DFT results

r²SCAN+rVV10 gives trigonal Mo₂Ru₃Ni (112̄0) (P3m1, #156) (8.1 Å thick) a γ_surf of 3.17 J/m^2.
PBEsol gives orthorhombic Ca₃TaN₃ (001) (Cmcm, #63) (7.6 Å thick) a γ_surf of 0.84 J/m^2.
PBEsol predicts that the (100) surface of Tl2ZnSiTe4 (I-42m) (16.7 Å film) has a γ_surf of 0.20 J/m^2.
PET-OMat-S (machine-learned potential) predicts that the (010) surface of Sr3Ga4 (Immm) (11.8 Å film) has a γ_surf of 0.56 J/m^2.
rVV10 gives tetragonal Mg₂Rh (110) (I4/mmm, #139) (6.7 Å thick) (remark: doubtful: it includes the strain energy of another functional's geometry) a γ_surf of 1.40 J/m^2.
PET-OMat-S (machine-learned potential) gives the (001) surface of Y2GaTe (Cmcm) (8.2 Å film) a γ_surf of 0.94 J/m^2.
PET-MAD-S 1.6 (machine-learned potential) predicts that hexagonal LiSrP (112̄0) (P6₃/mmc, #194) (10.9 Å thick) has a γ_surf of 0.98 J/m^2.
HISS gives the (11-20) surface of Ba2SrZn2Ga2 (R-3m) (4.5 Å film) (remark: doubtful: it includes the strain energy of another functional's geometry) a γ_surf of 0.53 J/m^2.